When Ga4C (R-3m, no. 166) is calculated with MACE-MPA-0 (machine-learned potential), the VRH shear modulus G is 16.39 GPa, the Young's modulus (Voigt–Reuss–Hill average) is 43.24 GPa, the elastic stiffness constant C11 is 52.44 GPa, the elastic stiffness constant C12 is 25.05 GPa, the elastic stiffness constant C13 is 30.83 GPa and the elastic stiffness constant C33 is 98.37 GPa.
We ran PET-OMat-S (machine-learned potential) on TlScTe2 (R-3m, no. 166) and found that its VRH shear modulus G is 21.47 GPa, its Young's modulus (Voigt–Reuss–Hill average) is 52.81 GPa, its elastic stiffness constant C11 is 58.32 GPa, its elastic stiffness constant C12 is 16.28 GPa, its elastic stiffness constant C13 is 21.41 GPa and its elastic stiffness constant C33 is 59.00 GPa.
We ran SevenNet-l3i5 (machine-learned potential) on In3AlGaN2P3 (Cm, no. 8) and found that its VRH shear modulus G is 31.00 GPa and its Young's modulus (Voigt–Reuss–Hill average) is 82.84 GPa.
When Ba2PbTiO6 (Fm-3m, no. 225) is calculated with MACE-MPA-0 (machine-learned potential), the VRH shear modulus G is 72.59 GPa, the Young's modulus (Voigt–Reuss–Hill average) is 183.8 GPa, the elastic stiffness constant C11 is 226.8 GPa, the elastic stiffness constant C12 is 83.01 GPa, the elastic stiffness constant C44 is 73.04 GPa and the Poisson's ratio (Hill) is 0.266.